Calculated properties

Calculations on TiZrS₄Br₄ (space group No. 5) with BEEF-vdW (remark: without LO-TO splitting) yield a top optical phonon of 555 cm⁻¹.
Calculations on HfZrC2 (space group P4/mmm) with DFT (PBEsol) (remark: without LO-TO splitting) yield a top optical phonon of 564 cm⁻¹.
Calculations on hcp elemental ruthenium (space group No. 194) (under uniaxial strain of -1% in the [11̄00] direction) with PET-MAD-S 1.6 (machine-learned potential) (remark: without LO-TO splitting) yield a top optical phonon of 225 cm⁻¹.
With SevenNet-l3i5 (machine-learned potential), we obtain for Zr6MnIn2 (space group P-62m) (remark: without LO-TO splitting) a top optical phonon of 161 cm⁻¹.
With DFT (PBEsol), we obtain for BiAgLi₂Br₆ (space group No. 146) ((0001) in-plane biaxial strain of +3%) (remark: without LO-TO splitting) a top optical phonon of 215 cm⁻¹.
With r2SCAN+rVV10, we obtain for Hf3PtS3Se5 (space group P3m1) (+2% biaxial strain in the (0001) plane, other dimensions held) (remark: without LO-TO splitting) a top optical phonon of 310 cm⁻¹.
With DFT (PBEsol), we obtain for CsGeAs (space group No. 156) (remark: without LO-TO splitting) a top optical phonon of 237 cm⁻¹.
With DFT (r2SCAN), we obtain for Co2N (space group Pnnm) (remark: without LO-TO splitting) a top optical phonon of 614 cm⁻¹.
With DFT (PBEsol), we obtain for Ag₄PdSr (space group No. 187) (remark: without LO-TO splitting) a top optical phonon of 216 cm⁻¹.
With SevenNet-0 (machine-learned potential), we obtain for CuPt₂Co (space group No. 47) (remark: without LO-TO splitting) a top optical phonon of 178 cm⁻¹.
Calculations on Si₅C₃ (space group No. 160) (under uniaxial strain of -1% in the [0001] direction) with MACE-MPA-0 (machine-learned potential) (remark: without LO-TO splitting) yield a top optical phonon of 683 cm⁻¹.
Calculations on BiAuS₂ (space group No. 166) (biaxially strained by +1.5% in the (0001) plane, cell otherwise fixed) with hybrid DFT (HSE06) (remark: without LO-TO splitting) yield a top optical phonon of 377 cm⁻¹.
With DFT (PBEsol), we obtain for La2Rh3Zn (space group R-3m) (remark: without LO-TO splitting) a top optical phonon of 269 cm⁻¹.
With DFT-LDA, we obtain for Bi₂TlIn (space group No. 122) (remark: without LO-TO splitting) a top optical phonon of 146 cm⁻¹.
Calculations on SnV₂ (space group No. 139) ((100) in-plane biaxial strain of -2%) with PET-OMat-S (machine-learned potential) (remark: without LO-TO splitting) yield a top optical phonon of 277 cm⁻¹.
With SevenNet-0 (machine-learned potential), we obtain for PdRuF6 (space group R-3) (+1% biaxial strain in the (0001) plane, other dimensions held) (remark: without LO-TO splitting) a top optical phonon of 502 cm⁻¹.
Calculations on GaNiMg₄ (space group No. 97) with DFT (PBEsol) (remark: without LO-TO splitting) yield a top optical phonon of 288 cm⁻¹.
Calculations on AgNi2AlO4 (space group I-42m) with DFT (PBEsol) (remark: without LO-TO splitting) yield a top optical phonon of 708 cm⁻¹.
With DFT (PBEsol), we obtain for CaKRbH₄ (space group No. 107) (under +1.8% shear between [001] and [100]) (remark: without LO-TO splitting) a top optical phonon of 1217 cm⁻¹.
With DFT-LDA, we obtain for SnPb₃Se₃Te (space group No. 160) ((0001) in-plane biaxial strain of -3%) (remark: doubtful: differences from other cells or methods may come from unequal k-meshes, smearings or other settings; without LO-TO splitting) a top optical phonon of 161 cm⁻¹.
Calculations on Pb₂RhRuBa₂ (space group No. 115) with BEEF-vdW (remark: without LO-TO splitting) yield a top optical phonon of 148 cm⁻¹.
Calculations on ZnNiPtHf (space group No. 216) with hybrid DFT (HSE06) (remark: without LO-TO splitting) yield a top optical phonon of 165 cm⁻¹.
With DFT (r2SCAN), we obtain for marcasite-type RuAs2 (space group Pnnm) (remark: without LO-TO splitting) a top optical phonon of 303 cm⁻¹.
With DFT (PBEsol), we obtain for MgHgZn2O4 (space group P3m1) (remark: without LO-TO splitting) a top optical phonon of 575 cm⁻¹.